First-principles data

Formula	Symmetry	Case	Functional	Remark	Result
Bi₃Sb₃Se₄S₂	P3m1	-	LDA	-	DOS near E_F (about ±0.4 eV) 0.155 states/eV per atom
wurtzite lithium fluoride	-	-	PBE	-	lowest zone-center optical phonon frequency (negative if imaginary) 143.5 1/cm
Hf2SnPtS8	P2/m	-2.4% uniaxial strain along [100]	PBE+D3(BJ)	-	hole conductivity effective mass (directional harmonic mean) 0.672 m₀; energy difference ΔE with respect to the unstrained lattice 5.482 meV atom⁻¹; uniaxial normal stress (compression negative) -3.412 GPa
Mg₂TaSb₃O₁₂	Cmm2	-	PBEsol	-	V/N 11.4 Å^3/atom
Na₂AlInSi₄O₁₂	C2	biaxially strained by +2.4% in the (001) plane, cell otherwise fixed	PBE	-	nearest-neighbor distance averaged over all atoms 1.756 Å; shortest Si–neighbor distance in the first coordination shell 1.607 Å; maximum first-shell bond length around silicon 1.675 Å
CoRuNi₂	C2/m	-	PBE	-	ΔE_f 0.12 eV/atom
K₄SbNbO₆	P3	-	r2SCAN	doubtful	electron effective mass m* 1.67 m₀
Mn₄ZnO₈	C2/m	-	PBE	-	total magnetic moment per atom 0.15 μ_B/atom
Fe₃CoNi₂	Pmmm	-	MEAM (force field)	doubtful: it relaxed to a cell whose proportions differ from the given one's by over 8%	V/N 11.5 Å^3/atom
Al₂PBi	P3m1	-	MS2	doubtful: the gap is so narrow that the bands may be crossed or inverted	calculated direct band gap 0.079 eV
NbWMo₂S₈	P-6m2	-	GFN1-xTB (tight binding)	doubtful: it relaxed to a cell whose proportions differ from the given one's by over 8%	V/N 17.2 Å^3/atom
ZnSc₂O₄	Fd-3m	-	r2SCAN	-	lowest zone-center optical phonon frequency (negative if imaginary) 115.2 1/cm